DFT results

InP (indium phosphide), substitutional germanium impurity at the phosphorus site (GeP), energetically preferred configuration in each charge state
functional: hybrid DFT (HSE06)
relaxation volume ΔV$_{rel}$ of the -1 charge state, Fermi energy at the valence band edge: 7.1 Å^3
relaxation volume at charge -1, Fermi level at the bottom of the conduction band: -7.1 Å^3
change in formation energy per unit tensile biaxial strain in the (001) plane for charge state -1 with the Fermi level at the valence band maximum: -28 meV/%
dE_f/dε (uniaxial stress ∥ [110], tensile ε > 0, q = -1, E$_F$ = E$_{VBM}$): -14 meV/%